Simulation summary

compound	symmetry	theory	result
Sr2CoScPO3	P4/nmm	r²SCAN	width of the hyperbolic range of photon energy 0.55 eV; chroma C* 8; lightness L* 53; redness a* 2; yellowness b* 8; least plasma energy over polarisations 0.01 eV
BaSr4Au2O8	I4/mmm	HSE06	computed least direct gap 3.02 eV